Simulation summary

Q: What does r2SCAN+SOC give for a neutral Ptᵢ center in Au2 Pt1 Y1 in I4̄m2 (pure-element reservoirs, 36-atom supercell) (remark: doubtful: it includes the strain energy of another functional's geometry)?
A: The defect formation energy is 1.8 eV.

Task: estimate the r2SCAN meta-GGA result for a neutral O vacancy (6-fold site) in Ca6NbO8 in I4/mmm (30-atom cell, from the pure elements).
Answer: defect formation energy 7.5 eV